Relaxed structures from a DFT study of Cr on Al's site in GaAlSb2 (P-4m2)

They can include metastable forms and reference structures, such as a clean host or a free molecule. Learned potentials proposed many of the starting structures, and made any amorphous part.

A periodic cell (Al11CrGa12Sb24, charge +1, net moment 2 μB), relaxed in HSE06:
48
Lattice="-4.3383 -8.6766 -6.1288 4.3383 -8.6766 6.1288 -8.6766 4.3383 6.1288" pbc="T T T"
Al -6.495 -6.503 -3.053
Cr -2.151 -6.501 -2.983
Sb -2.161 -13.03 -1.512
Sb -6.511 -8.674 -1.536
Sb -2.181 -8.746 -1.523
Sb -6.522 -4.327 -1.522
Sb -2.186 -4.269 -1.512
Ga -4.361 -8.685 0.007
Ga -8.702 -4.357 -0.007
Ga -4.365 -4.332 0.01
Sb -4.333 -10.856 1.528
Sb -0.004 -10.846 1.537
Sb -8.671 -6.52 1.515
Sb -4.334 -6.51 1.519
Sb -0.004 -6.512 1.524
Sb -8.714 -2.166 1.521
Sb -4.355 -2.162 1.537
Sb -0.016 -2.163 1.529
Sb 0.049 -15.18 1.55
Al -10.844 -6.55 3.029
Al -6.51 -10.839 3.055
Al -2.174 -10.834 3.073
Al -6.506 -6.502 3.054
Al -2.17 -6.502 3.063
Al -6.533 -2.175 3.075
Al -2.181 -2.172 3.071
Sb -6.511 -13.01 4.585
Sb -6.504 -8.674 4.586
Sb -2.167 -8.67 4.605
Sb 2.168 -8.659 4.623
Sb -6.504 -4.345 4.599
Sb -2.167 -4.341 4.596
Sb -6.511 0.002 4.595
Ga -8.654 -8.658 6.124
Ga -4.346 -8.655 6.116
Ga -0.006 -8.677 6.137
Ga -8.673 -4.341 6.118
Ga -4.332 -4.333 6.122
Ga -0.001 -4.338 6.126
Ga -8.67 -0.001 6.122
Ga -4.342 -0.011 6.117
Ga -8.661 4.328 6.123
Sb -4.339 -2.17 7.649
Sb -4.319 -6.502 7.651
Sb 0.016 -6.505 7.652
Al -6.493 -6.463 9.165
Al -2.152 -6.51 9.191
Al -6.505 -2.168 9.178

A periodic cell (Al11CrGa12Sb24, net moment 3 μB), relaxed in HSE06:
48
Lattice="-4.3383 -8.6766 -6.1288 4.3383 -8.6766 6.1288 -8.6766 4.3383 6.1288" pbc="T T T"
Al -6.609 -6.504 -3.063
Sb -2.164 -8.668 -1.559
Sb -2.172 -4.351 -1.553
Sb -2.173 -13.014 -1.53
Sb -6.513 -8.674 -1.537
Sb -6.527 -4.332 -1.531
Ga -0.016 -17.326 0.016
Ga -0.017 -13.031 0.02
Ga -8.672 -8.682 0.005
Ga -4.331 -8.673 -0.02
Ga -8.669 -4.319 0.036
Ga -4.337 -4.342 -0.023
Sb -4.347 -10.843 1.519
Sb -0.021 -10.846 1.516
Sb -8.648 -6.514 1.531
Sb -4.339 -6.509 1.516
Sb -0.001 -6.51 1.517
Sb -4.271 -2.172 1.509
Sb 0.02 -2.162 1.505
Sb -0.103 -15.18 1.591
Sb -8.573 -2.169 1.597
Al 2.147 -10.841 3.048
Al -10.829 -6.51 3.04
Cr -10.846 -2.166 2.977
Al -6.506 -10.841 3.079
Al -2.183 -10.838 3.065
Al -6.49 -6.519 3.086
Al -2.169 -6.504 3.055
Al -6.402 -2.175 3.068
Al -2.128 -2.167 3.062
Sb -6.506 -12.998 4.633
Sb -6.507 -8.687 4.633
Sb -2.176 -8.67 4.596
Sb 2.158 -8.673 4.605
Sb -6.49 -4.341 4.604
Sb -2.173 -4.338 4.59
Sb -6.496 -0.003 4.6
Ga -0.012 -8.674 6.129
Ga -8.684 -4.337 6.104
Ga -4.331 -4.342 6.138
Ga -0.01 -4.333 6.123
Ga -8.683 -0.004 6.103
Ga -4.326 -8.696 6.16
Sb -0.071 -6.5 7.648
Sb -4.349 -6.511 7.666
Sb -4.335 -2.171 7.662
Al -2.201 -6.494 9.224
Al -6.513 -2.168 9.182

A periodic cell (Al11CrGa12Sb24, charge -1, net moment 4 μB), relaxed in HSE06:
48
Lattice="-4.3383 -8.6766 -6.1288 4.3383 -8.6766 6.1288 -8.6766 4.3383 6.1288" pbc="T T T"
Al -6.514 -6.517 -3.113
Al -2.159 -10.767 -3.042
Sb -2.192 -12.985 -1.565
Sb -6.482 -4.363 -1.554
Sb -6.498 -8.657 -1.521
Sb -2.164 -8.623 -1.466
Sb -2.168 -4.387 -1.465
Ga -0.043 -13.04 -0.021
Ga -8.68 -8.661 0
Ga -4.328 -8.693 0.029
Ga -0.007 -8.7 0.027
Ga -8.634 -4.32 -0.016
Ga -4.332 -4.313 0.023
Ga -0.007 -4.305 0.025
Sb -0.042 -15.186 1.49
Sb -4.351 -10.866 1.55
Sb 0.009 -10.882 1.523
Sb -8.67 -6.489 1.529
Sb -4.347 -6.501 1.536
Sb 0.016 -6.502 1.522
Sb -8.633 -2.172 1.501
Sb 0.02 -2.129 1.537
Sb -4.314 -2.149 1.551
Al -2.159 -6.494 3.049
Cr -10.851 -2.166 3.031
Al -6.502 -2.156 3.044
Al -6.518 -10.855 3.085
Al -2.157 -10.858 3.062
Al 2.161 -10.924 3.082
Al -6.507 -6.506 3.083
Al 2.165 -6.506 3.066
Al -2.144 -2.15 3.079
Sb -6.505 -13.025 4.612
Sb -6.515 -8.68 4.609
Sb -2.155 -8.667 4.566
Sb 2.159 -8.707 4.564
Sb -6.52 -4.324 4.6
Sb -2.181 -4.334 4.599
Sb -6.519 0.003 4.604
Ga -4.31 -8.703 6.111
Ga 0.002 -8.682 6.119
Ga 4.308 -8.659 6.109
Ga -4.356 -4.344 6.136
Ga -0.007 -4.338 6.125
Sb -4.354 -6.529 7.649
Sb -0.032 -6.512 7.646
Sb -4.341 -2.164 7.654
Al -2.191 -6.507 9.195

A periodic cell (Al11CrGa12Sb24, charge -2, net moment 5 μB), relaxed in HSE06:
48
Lattice="-4.3383 -8.6766 -6.1288 4.3383 -8.6766 6.1288 -8.6766 4.3383 6.1288" pbc="T T T"
Al -6.487 -6.519 -3.125
Al -2.161 -10.812 -3.012
Sb -2.192 -13.017 -1.557
Sb -6.471 -4.372 -1.552
Sb -6.488 -8.655 -1.516
Sb -2.17 -8.675 -1.513
Sb -2.149 -4.329 -1.513
Ga -0.047 -13.069 0.002
Ga -8.68 -8.652 -0.007
Ga -4.296 -8.715 0.016
Ga -0.045 -8.721 0.008
Ga -8.623 -4.303 -0.001
Ga -4.289 -4.299 -0.004
Ga -0.036 -4.271 0.021
Sb 0.005 -15.198 1.512
Sb 0.014 -10.889 1.527
Sb -8.677 -6.491 1.536
Sb -4.337 -6.5 1.509
Sb 0.013 -6.5 1.487
Sb -8.662 -2.168 1.515
Sb -4.359 -10.874 1.562
Sb -4.318 -2.151 1.559
Sb 0.032 -2.115 1.55
Al -2.151 -6.494 3.031
Al -6.518 -2.149 3.036
Al -6.525 -10.863 3.099
Al -2.153 -10.868 3.064
Al 2.149 -10.874 3.108
Al -6.496 -6.509 3.07
Al 2.153 -6.502 3.05
Cr -10.839 -2.163 3.066
Al -2.14 -2.142 3.078
Sb -6.51 -13.031 4.629
Sb -6.517 -8.677 4.613
Sb -2.154 -8.662 4.558
Sb 2.146 -8.672 4.561
Sb -6.531 -4.325 4.594
Sb -2.182 -4.335 4.594
Sb -6.533 0.005 4.609
Ga -4.305 -8.716 6.123
Ga -0.003 -8.681 6.123
Ga 4.291 -8.638 6.124
Ga -4.362 -4.352 6.131
Ga -0.009 -4.346 6.131
Sb -4.339 -2.163 7.646
Sb -4.367 -6.528 7.655
Sb -0.033 -6.515 7.658
Al -2.199 -6.503 9.2

A periodic cell (Al11CrGa12Sb24, charge +3), relaxed in HSE06:
48
Lattice="-4.3383 -8.6766 -6.1288 4.3383 -8.6766 6.1288 -8.6766 4.3383 6.1288" pbc="T T T"
Cr -2.174 -6.484 -3.063
Al -6.507 -6.494 -3.047
Sb -2.167 -8.609 -1.588
Sb -2.182 -4.384 -1.561
Sb -2.155 -13.005 -1.5
Sb -6.518 -8.69 -1.526
Sb -6.531 -4.326 -1.501
Ga -4.351 -8.666 -0.036
Ga -8.705 -4.352 -0.001
Ga -4.359 -4.36 -0.018
Ga -12.992 -4.339 0.004
Sb -4.331 -10.825 1.53
Sb -8.686 -6.528 1.529
Sb -4.333 -6.513 1.537
Sb -0.001 -6.508 1.545
Sb -4.354 -2.19 1.519
Sb -0.012 -2.185 1.53
Sb 0.064 -15.168 1.601
Sb -0.005 -10.809 1.55
Sb -8.754 -2.176 1.573
Al -6.503 -10.835 3.035
Al -10.848 -6.509 3.045
Al -6.514 -6.518 3.03
Al -6.525 -2.185 3.042
Al -2.184 -2.178 3.032
Al -2.175 -10.836 3.058
Al -2.167 -6.521 3.051
Al 2.174 -6.505 3.072
Sb -6.512 -13.003 4.606
Sb -6.507 -8.666 4.618
Sb -2.169 -8.677 4.645
Sb 2.181 -8.668 4.64
Sb -6.502 -4.345 4.607
Sb -2.159 -4.335 4.624
Sb -6.509 -0.018 4.588
Ga -8.655 -8.651 6.134
Ga -4.351 -8.671 6.131
Ga 0.011 -8.674 6.128
Ga -8.671 -4.327 6.095
Ga -4.327 -4.347 6.107
Ga 0.014 -4.343 6.118
Ga -8.662 -0.017 6.1
Ga -4.346 -0.014 6.103
Sb -4.327 -6.502 7.671
Sb 0.013 -6.511 7.671
Sb -4.345 -2.172 7.674
Al -6.494 -6.491 9.184
Al -2.155 -6.499 9.182

A periodic cell (Al11CrGa12Sb24, charge +3, net moment 2 μB), relaxed in HSE06:
48
Lattice="-4.3383 -8.6766 -6.1288 4.3383 -8.6766 6.1288 -8.6766 4.3383 6.1288" pbc="T T T"
Al -6.501 -6.505 -3.052
Cr -2.155 -6.474 -3.03
Sb -2.162 -13.018 -1.497
Sb -6.524 -8.686 -1.521
Sb -2.188 -8.696 -1.519
Sb -6.517 -4.331 -1.511
Sb -2.177 -4.287 -1.48
Ga -4.373 -8.674 -0.008
Ga -8.695 -4.362 -0.023
Ga -4.37 -4.338 0.006
Sb 0.023 -15.197 1.542
Sb -4.335 -10.836 1.539
Sb -0.009 -10.826 1.543
Sb -8.684 -6.523 1.521
Sb -4.34 -6.507 1.54
Sb 0.003 -6.511 1.548
Sb -8.691 -2.168 1.497
Sb -4.354 -2.17 1.535
Sb -0.016 -2.176 1.538
Al -6.513 -10.845 3.036
Al -10.844 -6.53 3.038
Al -6.518 -6.511 3.033
Al -2.166 -6.512 3.046
Al -2.182 -2.177 3.048
Al -2.173 -10.842 3.059
Al -6.527 -2.176 3.053
Sb -6.509 -13.012 4.595
Sb -6.507 -8.665 4.604
Sb -2.158 -8.669 4.627
Sb 2.171 -8.666 4.635
Sb -6.504 -4.341 4.606
Sb -2.165 -4.336 4.623
Sb -6.513 -0.008 4.596
Ga -8.655 -8.665 6.123
Ga -4.339 -8.655 6.102
Ga 0.01 -8.671 6.128
Ga -8.664 -4.332 6.106
Ga -4.332 -4.342 6.109
Ga 0.007 -4.346 6.117
Ga -8.648 -0.009 6.124
Ga -4.35 -0.013 6.103
Ga -8.656 4.314 6.108
Sb -4.325 -6.497 7.665
Sb 0.016 -6.505 7.669
Sb -4.348 -2.166 7.667
Al -6.495 -6.477 9.17
Al -2.153 -6.508 9.178
Al -6.503 -2.17 9.194

A periodic cell (Al11CrGa12Sb24, charge +1, net moment 2 μB), relaxed in DD-RSH-CAM with forces of up to 0.11 eV/Å left:
48
Lattice="-4.3383 -8.6766 -6.1288 4.3383 -8.6766 6.1288 -8.6766 4.3383 6.1288" pbc="T T T"
Al -6.492 -6.504 -3.077
Cr -2.139 -6.503 -2.959
Sb -2.164 -13.037 -1.519
Sb -2.183 -8.793 -1.51
Sb -6.512 -8.668 -1.548
Sb -6.52 -4.335 -1.536
Sb -2.19 -4.223 -1.498
Ga -4.367 -8.69 0.009
Ga -8.697 -4.357 -0.013
Ga -4.371 -4.328 0.014
Sb -4.335 -10.862 1.538
Sb -0.006 -10.855 1.543
Sb -8.67 -6.52 1.518
Sb -4.335 -6.511 1.526
Sb -0.003 -6.512 1.527
Sb -8.697 -2.165 1.509
Sb -4.348 -2.157 1.549
Sb -0.015 -2.157 1.531
Sb 0.056 -15.178 1.557
Al -10.845 -6.567 3.025
Al -6.511 -10.839 3.06
Al -2.174 -10.834 3.073
Al -6.508 -6.501 3.055
Al -2.169 -6.5 3.06
Al -6.534 -2.177 3.063
Al -2.175 -2.171 3.071
Sb -6.515 -13.011 4.584
Sb -6.505 -8.672 4.585
Sb -2.162 -8.667 4.596
Sb 2.164 -8.651 4.619
Sb -6.504 -4.342 4.593
Sb -2.166 -4.34 4.591
Sb -6.51 -0.002 4.587
Ga -8.67 -13.012 6.125
Ga -8.663 -8.668 6.123
Ga -4.34 -8.654 6.112
Ga -0.005 -8.675 6.138
Ga -8.673 -4.347 6.122
Ga -4.332 -4.333 6.121
Ga -0.001 -4.34 6.125
Ga -8.668 0.002 6.122
Ga -4.34 -0.014 6.115
Sb -4.322 -6.502 7.657
Sb 0.006 -6.503 7.662
Sb -4.337 -2.172 7.656
Al -2.159 -6.51 9.192
Al -6.497 -6.445 9.164
Al -6.506 -2.168 9.174

A periodic cell (Al11CrGa12Sb24, net moment 3 μB), relaxed in DD-RSH-CAM:
48
Lattice="-4.3383 -8.6766 -6.1288 4.3383 -8.6766 6.1288 -8.6766 4.3383 6.1288" pbc="T T T"
Al -6.621 -6.506 -3.066
Sb -2.167 -8.709 -1.554
Sb -2.175 -13.025 -1.534
Sb -6.512 -8.673 -1.537
Sb -6.523 -4.337 -1.54
Sb -2.173 -4.304 -1.544
Ga -0.021 -17.323 0.01
Ga -0.022 -13.038 0.017
Ga -8.671 -8.681 0.005
Ga -4.328 -8.681 -0.016
Ga -8.659 -4.313 0.03
Ga -4.336 -4.337 -0.021
Sb -0.022 -10.851 1.522
Sb -4.35 -10.847 1.533
Sb -8.647 -6.51 1.536
Sb -4.342 -6.509 1.523
Sb 0.001 -6.509 1.52
Sb -4.263 -2.168 1.518
Sb 0.024 -2.156 1.514
Sb -0.129 -15.185 1.588
Sb -8.55 -2.167 1.596
Al 2.146 -10.822 3.043
Al -10.827 -6.53 3.038
Al -2.168 -6.501 3.049
Cr -10.846 -2.164 2.982
Al -6.507 -10.842 3.084
Al -2.181 -10.841 3.064
Al -6.491 -6.518 3.087
Al -6.391 -2.173 3.068
Al -2.123 -2.165 3.064
Sb -6.505 -13.002 4.631
Sb -6.507 -8.686 4.631
Sb -2.174 -8.666 4.582
Sb 2.154 -8.665 4.599
Sb -6.492 -4.339 4.601
Sb -2.173 -4.339 4.585
Sb -6.497 -0.002 4.599
Ga -0.014 -8.674 6.124
Ga -8.687 -4.343 6.106
Ga -4.331 -4.343 6.136
Ga -0.01 -4.332 6.122
Ga -8.684 0.004 6.105
Ga -4.317 -8.701 6.154
Sb -4.351 -6.514 7.669
Sb -0.081 -6.501 7.652
Sb -4.332 -2.171 7.669
Al -2.206 -6.495 9.223
Al -6.512 -2.169 9.176

A periodic cell (Al11CrGa12Sb24, charge -1, net moment 4 μB), relaxed in DD-RSH-CAM:
48
Lattice="-4.3383 -8.6766 -6.1288 4.3383 -8.6766 6.1288 -8.6766 4.3383 6.1288" pbc="T T T"
Al -6.526 -6.518 -3.11
Al -2.157 -10.778 -3.035
Sb -2.195 -12.993 -1.574
Sb -6.479 -4.362 -1.562
Sb -6.498 -8.658 -1.525
Sb -2.163 -8.651 -1.46
Sb -2.167 -4.36 -1.459
Ga -0.047 -13.03 -0.028
Ga -8.68 -8.662 0.001
Ga -4.331 -8.698 0.033
Ga -0.003 -8.705 0.033
Ga -8.632 -4.33 -0.023
Ga -4.334 -4.31 0.028
Ga -0.004 -4.3 0.031
Sb -0.074 -15.187 1.472
Sb 0.014 -10.882 1.534
Sb -8.672 -6.493 1.536
Sb -4.348 -6.502 1.542
Sb 0.015 -6.502 1.526
Sb -8.602 -2.173 1.484
Sb 0.025 -2.13 1.549
Sb -4.353 -10.868 1.558
Sb -4.312 -2.147 1.558
Al -2.159 -6.492 3.048
Cr -10.852 -2.166 3.028
Al -6.52 -10.855 3.086
Al -2.157 -10.858 3.061
Al 2.163 -10.913 3.091
Al -6.508 -6.505 3.082
Al 2.165 -6.505 3.062
Al -6.492 -2.156 3.051
Al -2.142 -2.151 3.081
Sb -6.507 -13.026 4.605
Sb -6.515 -8.679 4.602
Sb -2.152 -8.666 4.557
Sb 2.155 -8.698 4.554
Sb -6.519 -4.326 4.596
Sb -2.181 -4.334 4.593
Sb -6.519 0.004 4.601
Ga -4.306 -8.694 6.105
Ga 0.003 -8.681 6.118
Ga 4.302 -8.669 6.103
Ga -4.355 -4.344 6.136
Ga -0.007 -4.338 6.125
Sb -0.037 -6.512 7.649
Sb -4.357 -6.526 7.657
Sb -4.34 -2.165 7.659
Al -2.193 -6.508 9.195

A periodic cell (Al11CrGa12Sb24, charge -2, net moment 5 μB), relaxed in DD-RSH-CAM:
48
Lattice="-4.3383 -8.6766 -6.1288 4.3383 -8.6766 6.1288 -8.6766 4.3383 6.1288" pbc="T T T"
Al -6.495 -6.52 -3.129
Al -2.158 -10.817 -3.009
Sb -2.193 -13.021 -1.565
Sb -6.469 -4.375 -1.56
Sb -6.488 -8.653 -1.521
Sb -2.17 -8.689 -1.509
Sb -2.149 -4.314 -1.509
Ga -0.05 -13.066 -0.002
Ga -8.679 -8.652 -0.007
Ga -4.298 -8.719 0.019
Ga -0.042 -8.724 0.011
Ga -8.619 -4.306 -0.004
Ga -4.291 -4.296 0
Ga -0.034 -4.267 0.024
Sb -0.01 -15.199 1.507
Sb 0.015 -10.89 1.535
Sb -8.677 -6.491 1.541
Sb -4.338 -6.501 1.514
Sb 0.013 -6.499 1.489
Sb -8.646 -2.168 1.512
Sb -4.361 -10.876 1.571
Sb -4.314 -2.149 1.568
Sb 0.036 -2.114 1.56
Al -2.15 -6.492 3.029
Al 2.154 -6.501 3.046
Al -6.512 -2.148 3.036
Al -6.527 -10.864 3.103
Al -2.154 -10.868 3.064
Al 2.15 -10.869 3.11
Al -6.497 -6.508 3.07
Cr -10.839 -2.163 3.065
Al -2.137 -2.142 3.08
Sb -2.153 -8.66 4.549
Sb -6.51 -13.033 4.625
Sb -6.516 -8.675 4.609
Sb 2.144 -8.668 4.553
Sb -6.531 -4.324 4.588
Sb -2.182 -4.335 4.588
Sb -6.533 0.005 4.604
Ga -4.301 -8.714 6.12
Ga -0.003 -8.681 6.123
Ga 4.287 -8.643 6.121
Ga -4.362 -4.352 6.13
Ga -0.009 -4.347 6.131
Sb -4.37 -6.528 7.66
Sb -0.04 -6.516 7.663
Sb -4.337 -2.163 7.651
Al -2.203 -6.504 9.2

A periodic cell (Al11CrGa12Sb24, charge +3), relaxed in DD-RSH-CAM:
48
Lattice="-4.3383 -8.6766 -6.1288 4.3383 -8.6766 6.1288 -8.6766 4.3383 6.1288" pbc="T T T"
Al -6.584 -6.514 -3.041
Sb -2.163 -8.533 -1.665
Sb -2.17 -13.003 -1.523
Sb -6.505 -8.701 -1.532
Sb -6.507 -4.331 -1.513
Sb -2.163 -4.291 -1.443
Ga -4.288 -8.683 -0.087
Ga -0.007 -13.021 0.02
Ga -8.681 -4.377 -0.002
Ga -4.367 -4.359 0.026
Sb -4.329 -10.828 1.524
Sb -0.019 -10.82 1.548
Sb -4.339 -6.552 1.53
Sb -0.011 -6.552 1.545
Sb -8.682 -6.547 1.534
Sb -4.315 -2.168 1.547
Sb 0.017 -2.153 1.536
Sb -0.071 -15.201 1.591
Sb -8.625 -2.205 1.582
Al -6.497 -10.822 3.028
Al -6.508 -6.533 3.037
Al -2.177 -6.526 3.047
Al -2.144 -2.184 3.037
Cr -10.854 -1.974 2.959
Al -2.18 -10.831 3.054
Al 2.153 -10.826 3.066
Al -10.833 -6.483 3.071
Al -6.448 -2.199 3.071
Sb -6.501 -12.977 4.612
Sb -6.514 -8.681 4.639
Sb -2.174 -8.678 4.636
Sb 2.161 -8.659 4.621
Sb -6.509 -4.376 4.61
Sb -2.165 -4.346 4.603
Sb -6.494 -0.006 4.59
Ga -4.343 -8.687 6.149
Ga 0.002 -8.668 6.128
Ga -8.726 -4.355 6.051
Ga -4.329 -4.362 6.103
Ga 0.007 -4.346 6.111
Ga -8.612 -0.035 6.143
Ga -4.322 -0.035 6.109
Sb -4.355 -6.508 7.696
Sb -0.04 -6.506 7.682
Sb -4.345 -2.196 7.68
Al -2.192 -6.482 9.2
Al -6.51 -2.165 9.185
Ga -4.337 -4.342 12.236

A periodic cell (Al11CrGa12Sb24, charge +3, net moment 2 μB), relaxed in DD-RSH-CAM with forces of up to 0.16 eV/Å left:
48
Lattice="-4.3383 -8.6766 -6.1288 4.3383 -8.6766 6.1288 -8.6766 4.3383 6.1288" pbc="T T T"
Al -6.482 -6.522 -3.095
Sb -2.178 -13.02 -1.517
Sb -6.516 -8.678 -1.537
Sb -2.194 -8.721 -1.516
Sb -6.509 -4.35 -1.548
Sb -2.179 -4.174 -1.401
Ga -0.013 -13.05 -0.004
Ga -4.367 -8.684 -0.01
Ga -8.685 -4.374 -0.039
Ga -4.392 -4.329 0.024
Sb -8.61 -2.173 1.442
Sb -0.025 -10.854 1.536
Sb -8.668 -6.519 1.527
Sb -4.331 -6.511 1.541
Sb 0.001 -6.52 1.537
Sb 0.053 -15.209 1.56
Sb -4.35 -10.844 1.552
Sb -4.349 -2.153 1.565
Sb 0 -2.153 1.557
Al -10.824 -6.526 3.037
Al -6.503 -6.517 3.039
Al -2.157 -6.504 3.042
Al -6.519 -10.859 3.05
Al -2.181 -10.844 3.058
Al -6.528 -2.171 3.067
Al -2.166 -2.179 3.057
Cr -10.785 -2.092 3.127
Sb -6.52 -13.024 4.595
Sb -6.53 -8.67 4.6
Sb -2.163 -8.663 4.604
Sb 2.159 -8.661 4.619
Sb -6.51 -4.346 4.6
Sb -2.174 -4.336 4.615
Sb -6.508 -0.001 4.598
Ga -0.003 -8.673 6.13
Ga -4.351 -8.648 6.085
Ga -8.678 -4.354 6.1
Ga -0.003 -4.351 6.119
Ga -4.339 -4.346 6.115
Ga -8.636 -0.001 6.14
Ga -4.336 -0.015 6.105
Sb -4.339 -6.506 7.672
Sb 0.001 -6.507 7.681
Sb -4.35 -2.165 7.677
Al -6.519 -6.469 9.152
Al -2.167 -6.513 9.179
Al -6.512 -2.169 9.184
Ga -4.335 -4.346 12.239

A periodic cell (Al11CrGa12Sb24, charge +3, net moment 2 μB), relaxed in DD-RSH-CAM:
48
Lattice="-4.3383 -8.6766 -6.1288 4.3383 -8.6766 6.1288 -8.6766 4.3383 6.1288" pbc="T T T"
Al -6.484 -6.512 -3.091
Cr -2.119 -6.47 -2.988
Sb -2.165 -13.028 -1.51
Sb -2.202 -8.756 -1.488
Sb -6.521 -8.675 -1.542
Sb -6.512 -4.343 -1.54
Sb -2.178 -4.209 -1.434
Ga -4.385 -8.68 0.002
Ga -8.689 -4.359 -0.033
Ga -4.381 -4.328 0.015
Sb -0.014 -10.85 1.54
Sb -8.68 -6.515 1.523
Sb -4.338 -6.504 1.544
Sb -0.001 -6.511 1.542
Sb -8.655 -2.165 1.473
Sb -0.002 -2.159 1.547
Sb 0.052 -15.205 1.564
Sb -4.347 -10.845 1.553
Sb -4.348 -2.156 1.558
Al -6.521 -10.856 3.048
Al -10.836 -6.54 3.037
Al -6.516 -6.511 3.038
Al -2.163 -6.505 3.045
Al -6.533 -2.169 3.045
Al -2.167 -2.176 3.05
Al -2.174 -10.841 3.058
Sb -6.518 -13.019 4.594
Sb -6.517 -8.665 4.599
Sb -2.156 -8.661 4.607
Sb 2.169 -8.665 4.62
Sb -6.513 -4.335 4.596
Sb -2.167 -4.329 4.612
Sb -6.512 -0.002 4.589
Ga -8.668 -8.702 6.129
Ga -4.338 -8.655 6.09
Ga 0.008 -8.672 6.13
Ga 0.004 -4.352 6.118
Ga -8.672 -4.344 6.107
Ga -4.338 -4.343 6.106
Ga -8.64 -0.003 6.129
Ga -4.344 -0.011 6.099
Sb -4.335 -6.5 7.665
Sb 0.002 -6.506 7.682
Sb -4.35 -2.161 7.671
Al -6.504 -6.47 9.156
Al -2.167 -6.509 9.178
Al -6.508 -2.175 9.184
Ga -4.328 -4.345 12.243
